Simulation summary

[r2SCAN+rVV10] rhombohedral PaNaSb₂ in R-3m, elements: metals: lowest antisite pair formation energy = 1.38 eV
[DFT-r2SCAN] tetragonal NbNiSr₂O₆ in I4/m (remark: the magnetic order is undecided): highest magnetic moment on any atom = 0.92 Bohr magnetons, magnetization = 0.00 T, energy by which FM order is favored over the best competing order = -1 meV per magnetic atom
[r2SCAN+rVV10] monoclinic Sb₂₃O₃₀F₃ in Cm: atomic volume = 18.1 Å³ per atom
[DFT-r2SCAN] monoclinic Al₂MgCaSi₂N₆(1 0 0) in Pc (remark: may be polar): surface energy σ = 2.27 J m-2
[BEEF-vdW against the same mixture relaxed again] monoclinic AlSc₃Mn₂Mg₂Li₄O₁₂ in C2, compare: mixture: BEEF-vdW energy relative to the mixture of competing phases = 41 meV/atom
[DFT-r2SCAN] rhombohedral NbBiBa₂O₆ in R-3: mass per unit volume = 7.08 g/cc, decomposition energy (negative if stable) = 22 meV/atom, atomization energy per atom = 5.68 eV atom⁻¹
[r2SCAN+D4] trigonal SbSeCl(0001) in P321: surface energy σ = 0.07 J m-2
[DFT-r2SCAN] rhombohedral Mg₄₅ScNd₁₂ in R3m: ΔHf = -0.09 eV atom⁻¹
[r2SCAN+rVV10] tetragonal BeZn₃Te₄(0 0 1) in I-42m: surface energy σ = 0.65 J m-2
[r2SCAN+rVV10] tetragonal Cu₃CsS₄ in I-42m: mass per unit volume = 4.40 g/cc, atomization energy per atom = 3.59 eV atom⁻¹
[DFT-r2SCAN] monoclinic VAl₃O₆ in P2: mass per unit volume = 4.24 g/cc, decomposition energy (negative if stable) = 42 meV/atom, atomization energy per atom = 6.35 eV atom⁻¹
[r2SCAN+rVV10] trigonal PaS₂ in P-3m1: ΔHf = -1.77 eV atom⁻¹
[DFT-r2SCAN] La2Se3 in R-3c, (01-12) surface: semilocal ionization energy = 5.47 eV, EA (semi-local DFT) = 2.76 eV
[DFT-r2SCAN] Mg8Cu9Be4 in P1, (001) surface, slab: large: Cl adsorption energy (r2SCAN) = -2.16 eV, energy of adsorption of OH (r²SCAN meta-GGA) = -2.15 eV, E_ads(Cl) − E_ads(OH) (r²SCAN) = -0.01 eV
[DFT-r2SCAN] triclinic V₆Bi₂Ba₇O₂₅ in P1: magnetization M = 0.00 μ_B/atom
[r2SCAN+rVV10] ZnInSbTe in Pmn21, interstitial H: ΔV_rel(H_i) = 23.0 Å3
[DFT-PBEsol] orthorhombic CoTaSi(0 1 2) in Pnma, non-spin-polarized: surface energy σ = 3.14 J m-2
[r2SCANh] Sb32O47Te in P1: atomic volume = 18.3 Å³ per atom
[DFT-r2SCAN] orthorhombic MgSe in Cmc2₁: ΔHf = -1.44 eV atom⁻¹ [observed: MgSe (phase not stated): formation enthalpy = -65.2 kcal/mol (298 K)]
[DFT-r2SCAN] NaAlO2 in Cm, (110) surface: surface energy σ = 1.23 J m-2
[the study of adsorption in HSE06+D4 (starting from r2SCAN's structures)] AgScZr2Te6 in P-31m, (0001) surface: adsorption energy E_ads of CO calculated using HSE06 with the D4 dispersion correction = -0.66 eV
[DFT-r2SCAN] cubic MoTa₃C₄ in Pm-3m: ΔHf = -0.47 eV atom⁻¹
[r2SCANh] tetragonal Zn₁₄CuTlS₁₆ in I-42m: atomic volume = 19.9 Å³ per atom
[the Bethe-Salpeter equation (on r2SCAN's bands)] trigonal Sc₃Li₂RbO₆ in P-3m1, gap: HSE06: BSE-calculated electron–hole binding energy of the lowest-lying spin-singlet exciton = 0.780 eV, E(first bright exciton) − E(S1) = 0.000 meV, E(first non-dark singlet) − E(S1) = 0.000 meV, first bright exciton's total oscillator strength = 1.16 per nm³, polarization-maximized oscillator strength of the lowest bright excitonic transition = 1.7 per nm³, E(S1) − E(T1) = 147.8 meV
[DFT-r2SCAN] Cr6C5N in P-62m: rigidity modulus = 284 GPa, E-modulus = 677 GPa
[DFT-r2SCAN] cubic In₄Si₃P₃N₁₃ in P-43n: mass per unit volume = 4.65 g/cc, decomposition energy (negative if stable) = -59 meV/atom, atomization energy per atom = 4.86 eV atom⁻¹
[DFT-r2SCAN] tetragonal Cd₂Pd₅Th in I4/mmm: rigidity modulus = 45 GPa, E-modulus = 122 GPa
[r2SCAN+rVV10] monoclinic Ta₇Se₂S in C2/m: decomposition energy (negative if stable) = 50 meV/atom, total DOS at the Fermi energy = 0.40 per eV per atom
[DFT-r2SCAN] tetragonal Pt₂CrMg in P4/mmm: mass per unit volume = 12.77 g/cc, decomposition energy (negative if stable) = 79 meV/atom, atomization energy per atom = 4.75 eV atom⁻¹, total DOS at the Fermi energy = 0.52 per eV per atom
[DFT-r2SCAN] orthorhombic Al₂ZnSiN₄ in Pmn2₁: optical dielectric constant calculated with r2SCAN = 4.50
[DFT-r2SCAN] NiTa24S49 in Cm (remark: the magnetic order is undecided): highest magnetic moment on any atom = 0.36 Bohr magnetons, magnetization = 0.02 T, magnitude of the spin polarization at the Fermi level = 11 %
[DFT-r2SCAN] orthorhombic WLa₂O₆ in P2₁2₁2₁: high-frequency relative permittivity = 4.29, lowest optical phonon frequency at Γ = 39 cm-1, maximum phonon frequency ω_max at Γ (with NAC) = 851 cm-1